First-principles data

- triclinic Br6 Na2 Ti1 Tl1 (P1): r2SCAN+U+rVV10 electron effective mass 7.50 mₑ
- orthorhombic Br3 Ge1 In1 (Cmcm): r2SCAN+rVV10 electron effective mass 0.38 mₑ
- trigonal Cl6 Li1 Nb1 Tl1 (P-31c): r2SCAN+rVV10 electron effective mass 1.90 mₑ
- hexagonal Ba3 S4 Se3 V2 (P63): r2SCAN+rVV10 electron effective mass 4.60 mₑ
- KMnF3 (Pnma): r2SCAN+U electron effective mass 0.53 mₑ
- triclinic C10H10O7 (P-1): r2SCAN+rVV10 electron effective mass 5.10 mₑ
- monoclinic Hg1 Se3 Zn2 (Cc): r2SCAN+rVV10 electron effective mass 0.09 mₑ
- monoclinic Cs1 Hf1 S3 (C2/c): r2SCAN+rVV10 electron effective mass 1.40 mₑ
- triclinic Au1 I6 Rb1 (P-1): r2SCAN+rVV10 electron effective mass 0.92 mₑ
- GaTaO4 (Cmmm): DFT-r2SCAN electron effective mass 0.72 mₑ
- Sr2CuO2ICl (I4mm): r2SCAN+rVV10 electron effective mass 1.10 mₑ
- rhombohedral Ag1 F6 P1 (R-3m): r2SCAN+rVV10 electron effective mass 0.59 mₑ
- Sr3Co2RhO9 (C2): r2SCAN+U electron effective mass 1.40 mₑ
- NaEuTiNbO6F (Imma): DFT-r2SCAN electron effective mass 6.60 mₑ
- orthorhombic K1 Mn1 S3 Y1 (Cmcm): r2SCAN+rVV10 electron effective mass 3.00 mₑ
- monoclinic Ge2 Hf1 O7 Sn1 (C2): DFT-r2SCAN electron effective mass 1.70 mₑ